Simulation summary

crystal, symmetry, case, functional, remark, result, experiment
zirconium trisulfide (ZrS3), #11, strained +6.75% in shear between [001] and [010], r²SCAN+D3(BJ), -, calculated E_gap 1.42 eV, "unstrained ZrS3 (ZrSe3 type, P21/m): optical gap = 2.08 eV (single crystal, indirect exciton gap, E perpendicular to b, optical absorption)"
Co6NbSi4, #187, -, DFT-PBEsol, -, average DOS within approximately ±0.4 eV of the Fermi level 0.798 states/eV per atom, -
W3Pt, #223, +2% isotropic strain within the (001) plane, TM, -, volume 16.1 Å³/atom, -
RuSbP, #31, -, mTASK, -, hole effective mass (harmonic mean over directions) 0.721 mₑ, -
TlCdCrCl6, P312, -, DFT-PBEsol, -, me* 1.36 mₑ, -
copper indium diselenide (CuInSe2), #166, "under biaxial strain of +3% in the (0001) plane, other dimensions fixed", DFT-PBEsol, -, average DOS within approximately ±0.2 eV of the Fermi level 0.543 states/eV per atom; ⟨vF⟩ 4.526 10⁵ m/s; E(ε) − E(0) 18.93 meV per atom; ⟨σ∥⟩ (tension positive) 4.739 GPa, -
Ti3Mo13, #38, -, EAM (force field), -, Hill shear modulus 108.0 GPa; E_VRH 279.7 GPa; isotropic Poisson ratio (VRH) 0.295; longitudinal wave speed cL in a polycrystal 6.396 km s⁻¹; aggregate shear-wave velocity VS 3.446 km s⁻¹; Debye temperature from elastic wave velocities 455.7 K, -
B4BiAsSb2, #38, +1.6% isotropic strain within the (001) plane, LAK, -, median optical transition energy E_med 5.053 eV, -
neptunium (Np), #129, +1.2% isotropic strain within the (001) plane, DFT (r2SCAN), -, calculated E_gap 0.00 eV, "unstrained Np (β, P4/nmm): band gap = 0 eV (metallic, no gap)"
LaErCu2Si2, #164, -, SevenNet-0 (machine-learned potential), -, Hill shear modulus 31.17 GPa; E_VRH 83.73 GPa; C11 153.8 GPa; C12 77.49 GPa; C13 72.09 GPa; C33 89.60 GPa, -
C3H9Br2IS, #15, -, AM05, doubtful, me* 3.64 mₑ, -
CuAg5As2S8, #5, pressurized to 1 GPa, DFT-PBEsol, doubtful: the gap is so narrow that the bands may be crossed or inverted, calculated E_gap 0.14 eV, -